compound & space group & system & functional & ⟨d$_{NN}$⟩ [Å] & height difference between the highest and lowest nuclei in the film [Å] & shortest nearest-neighbor distance [Å] \\
\hline
LiBeIrCu & F-43m & (110) surface, 9.8 Å film & GGA-PBEsol & 2.334 & 9.702 & 2.257 \\
rock-salt YSb & Fm-3m & (110) surface, 10.8 Å film & GGA-PBEsol & 3.013 & 9.037 & 2.939 \\